First-principles data

Formula	Space group	Case	Method	Remark	Result
C	Fd-3m	substitutional Be paired with substitutional B, charge 0, spin 1/2, about Cs symmetry, nucleus: C with 4 C at 1.50 to 1.55 Å, 1.5 Å from the atom with the most spin, mean of 2 alike	DD-PBE0 on HSE06 geometries	probably depends on the cell's size	isotropic ¹³C hyperfine coupling a -6.33 MHz; axial ¹³C hyperfine coupling b (A∥ = a + 2b) 2.75 MHz; net spin on the atom (in its Voronoi cell) 0.013 electrons
4H-SiC	P63mc	Ti atom occupying a Si lattice site paired with a Sc atom occupying a Si lattice site, 4H polytype, charge 0, spin 1/2, on the quasi-cubic site of Si and the quasi-cubic site of Si, about C1 symmetry, nucleus: C with 4 Si at 1.87 to 1.90 Å, 2.8 Å from the atom with the most spin, the higher in isotropic coupling's size of 2 such	DFT-HSE06	-	isotropic ¹³C hyperfine coupling a 15.8 MHz; axial ¹³C hyperfine coupling b (A∥ = a + 2b) 7.97 MHz; net spin on the atom (in its Voronoi cell) 0.071 electrons; net s spin on the atom (in its PAW sphere) 0.004 electrons; net p spin on the atom (in its PAW sphere) 0.042 electrons